First-principles data

At the r2SCAN level, ScZr2Ru4Ga in R-3m shows a Zr–Ru nearest-neighbor distance of 2.65 Å, a Ru–Ga nearest-neighbor distance of 2.69 Å and a Sc–Ru nearest-neighbor distance of 2.73 Å.
At the r2SCAN level, BaZn₅ in Cmcm, No. 63 shows a Zn–Zn nearest-neighbor distance of 2.56 Å and a Ba–Zn nearest-neighbor distance of 3.38 Å.
According to r²SCAN+U, TlPbNpBr₆ in P3̄1c, No. 163 has a Np–Br nearest-neighbor distance of 2.92 Å, a Pb–Br nearest-neighbor distance of 3.03 Å and a Tl–Br nearest-neighbor distance of 3.34 Å.
According to r2SCAN, β-NdIr₂Si₂ has an Ir–Si nearest-neighbor distance of 2.41 Å and a Nd–Ir nearest-neighbor distance of 3.17 Å.
According to r2SCAN, Ba2Pd4CuSn3 in P-4m2 has a Pd–Cu nearest-neighbor distance of 2.68 Å, a Pd–Sn nearest-neighbor distance of 2.68 Å and a Ba–Cu nearest-neighbor distance of 3.52 Å.
According to r²SCAN+rVV10, RbInAl₂Cl₈ in R3̄, No. 148 has an Al–Cl nearest-neighbor distance of 2.14 Å, an In–Cl nearest-neighbor distance of 3.23 Å and a Rb–Cl nearest-neighbor distance of 3.41 Å.
At the r²SCAN+U level, NiTeF6 in R-3 shows a Ni–F nearest-neighbor distance of 2.00 Å and a Te–F nearest-neighbor distance of 2.08 Å.
At the r2SCAN level, CsCaPO₄ (cesium calcium phosphate) in P2₁/m, No. 11 shows a P–O nearest-neighbor distance of 1.54 Å, a Ca–O nearest-neighbor distance of 2.35 Å and a Cs–O nearest-neighbor distance of 3.01 Å.
According to r2SCAN, Ca₆PdAg in I4/mmm, No. 139 has a Ca–Ag nearest-neighbor distance of 3.13 Å, a Ca–Pd nearest-neighbor distance of 3.13 Å and a Ca–Ca nearest-neighbor distance of 3.49 Å.
At the r2SCAN level, elpasolite Rb₂KCuF₆ shows a Cu–F nearest-neighbor distance of 1.89 Å, a K–F nearest-neighbor distance of 2.49 Å and a Rb–F nearest-neighbor distance of 3.11 Å.
According to r²SCAN+rVV10, C₆H₁₈N₂O₆S₂Zn in C2/c, No. 15 has a N–H nearest-neighbor distance of 1.04 Å, a H–C nearest-neighbor distance of 1.09 Å, an O–S nearest-neighbor distance of 1.52 Å and a Zn–O nearest-neighbor distance of 1.93 Å.
According to r2SCAN, Ta5Ir4Au in P4/mmm has a Ta–Ir nearest-neighbor distance of 2.77 Å and an Au–Au nearest-neighbor distance of 2.86 Å.
At the r2SCAN level, BiMgMnO₆ in P1̄, No. 2 shows a Mn–O nearest-neighbor distance of 1.85 Å, a Mg–O nearest-neighbor distance of 2.06 Å and a Bi–O nearest-neighbor distance of 2.08 Å.
At the r²SCAN+rVV10 level, C₅H₁₃ClN₂O in P2₁, No. 4 shows a H–N nearest-neighbor distance of 1.01 Å, a C–H nearest-neighbor distance of 1.09 Å, a C–O nearest-neighbor distance of 1.24 Å and a H–Cl nearest-neighbor distance of 2.16 Å.
At the r²SCAN+U level, Mn₂OCl₂ in Fddd, No. 70 shows a Mn–O nearest-neighbor distance of 2.06 Å and a Mn–Cl nearest-neighbor distance of 2.57 Å.
According to r2SCAN, LaYSc₂ in Amm2, No. 38 has a Sc–Sc nearest-neighbor distance of 3.15 Å, an Y–Sc nearest-neighbor distance of 3.42 Å and a La–La nearest-neighbor distance of 3.46 Å.
At the r2SCAN level, W3B2 in P4/mbm shows a B–B nearest-neighbor distance of 2.00 Å and a W–B nearest-neighbor distance of 2.36 Å.
According to r²SCAN+U+rVV10, Cs₃TlMn₂Cl₉ in P3̄m1, No. 164 has a Mn–Cl nearest-neighbor distance of 2.48 Å, a Tl–Cl nearest-neighbor distance of 2.79 Å and a Cs–Cl nearest-neighbor distance of 3.65 Å.
According to r2SCAN, La3Ir2Ge7 in Cmmm has an Ir–Ge nearest-neighbor distance of 2.44 Å and a La–Ge nearest-neighbor distance of 3.11 Å.
At the r2SCAN level, LaGaSi₂ in P3̄m1, No. 164 shows a Si–Si nearest-neighbor distance of 2.42 Å, a Ga–Si nearest-neighbor distance of 2.48 Å and a La–Si nearest-neighbor distance of 3.16 Å.
At the r2SCAN level, Na₂BaHfF₈ in P2/m, No. 10 shows a Hf–F nearest-neighbor distance of 2.01 Å, a Na–F nearest-neighbor distance of 2.28 Å and a Ba–F nearest-neighbor distance of 2.54 Å.
At the r2SCAN level, La₂Pt in Cmc2₁, No. 36 shows a La–Pt nearest-neighbor distance of 2.96 Å.
According to r²SCAN+rVV10, Pb2Sn3Se6 in C2/m has a Sn–Se nearest-neighbor distance of 2.75 Å and a Pb–Se nearest-neighbor distance of 2.91 Å.
According to r2SCAN, Sc₂CoAl₃ in P6₃/mmc, No. 194 has a Co–Al nearest-neighbor distance of 2.55 Å and a Sc–Al nearest-neighbor distance of 2.96 Å.